Computed values

Formula & Symmetry & Method & Result \\
\hline
Sc6AlAs2 & P-62m & DFT (r2SCAN) & mean Bader basin volume (Sc) 14.3 Å³; mean Bader basin volume (Al) 36.2 Å³; mean Bader basin volume (As) 33.6 Å³ \\
triclinic C16H18Cl2N2O10Pd & P-1, No. 2 & r2SCAN+rVV10 & mean Bader basin volume (N) 11.8 Å³; mean Bader basin volume (H) 4.8 Å³; mean Bader basin volume (Pd) 18.8 Å³; mean Bader basin volume (C) 8.3 Å³; mean Bader basin volume (O) 17.1 Å³; mean Bader basin volume (Cl) 30.8 Å³ \\
RbCuSb2Se4·H2O & Pnma & DFT (r2SCAN) & mean Bader basin volume (Rb) 27.9 Å³; mean Bader basin volume (Cu) 14.8 Å³; mean Bader basin volume (Sb) 23.8 Å³; mean Bader basin volume (O) 20.6 Å³; mean Bader basin volume (H) 2.7 Å³; mean Bader basin volume (Se) 31.8 Å³ \\
RuGe & Pnma & DFT (r2SCAN) & mean Bader basin volume (Ru) 16.0 Å³; mean Bader basin volume (Ge) 13.4 Å³ \\
rhombohedral Sn2Ag9Ca & R-3m, No. 166 & DFT (r2SCAN) & mean Bader basin volume (Ca) 15.4 Å³; mean Bader basin volume (Ag) 19.8 Å³; mean Bader basin volume (Sn) 25.8 Å³ \\
tetragonal PdHf2Si2 & P4/mbm, No. 127 & DFT (r2SCAN) & mean Bader basin volume (Hf) 14.0 Å³; mean Bader basin volume (Pd) 20.1 Å³; mean Bader basin volume (Si) 17.0 Å³ \\
tetragonal AlRu2Si & P4/mmm, No. 123 & DFT (r2SCAN) & mean Bader basin volume (Ru) 17.9 Å³; mean Bader basin volume (Al) 4.3 Å³; mean Bader basin volume (Si) 10.5 Å³ \\
tetragonal ZrCeGe2O8 & I-4m2, No. 119 & DFT (r2SCAN) & mean Bader basin volume (Ce) 14.4 Å³; mean Bader basin volume (Zr) 10.0 Å³; mean Bader basin volume (Ge) 8.0 Å³; mean Bader basin volume (O) 13.9 Å³ \\
ZrTi2Pt9 & P4/mmm & DFT (r2SCAN) & mean Bader basin volume (Zr) 11.3 Å³; mean Bader basin volume (Ti) 8.9 Å³; mean Bader basin volume (Pt) 17.4 Å³ \\
tetragonal Ag8Ge & I4/mmm, No. 139 & DFT (r2SCAN) & mean Bader basin volume (Ag) 17.2 Å³; mean Bader basin volume (Ge) 17.8 Å³ \\
tetragonal RhTiZr & P4/nmm, No. 129 & DFT (r2SCAN) & mean Bader basin volume (Zr) 16.6 Å³; mean Bader basin volume (Ti) 12.3 Å³; mean Bader basin volume (Rh) 22.1 Å³ \\
tetragonal Rh4MnCa2Ge3 & P-4m2, No. 115 & DFT (r2SCAN) & mean Bader basin volume (Ca) 13.3 Å³; mean Bader basin volume (Mn) 13.2 Å³; mean Bader basin volume (Rh) 21.5 Å³; mean Bader basin volume (Ge) 17.4 Å³ \\
tetragonal AuMgSr & P4/nmm, No. 129 & DFT (r2SCAN) & mean Bader basin volume (Sr) 22.4 Å³; mean Bader basin volume (Mg) 8.4 Å³; mean Bader basin volume (Au) 49.6 Å³ \\
W2Rh9Cu & P4/mmm & DFT (r2SCAN) & mean Bader basin volume (W) 12.8 Å³; mean Bader basin volume (Rh) 14.4 Å³; mean Bader basin volume (Cu) 10.9 Å³ \\
V5Se4S4 & C2/m & DFT (r2SCAN) & mean Bader basin volume (V) 9.9 Å³; mean Bader basin volume (Se) 25.8 Å³; mean Bader basin volume (S) 22.7 Å³ \\
orthorhombic PtSbTe & Pmn2_1, No. 31 & r2SCAN+rVV10 & mean Bader basin volume (Pt) 22.6 Å³; mean Bader basin volume (Sb) 23.8 Å³; mean Bader basin volume (Te) 27.9 Å³ \\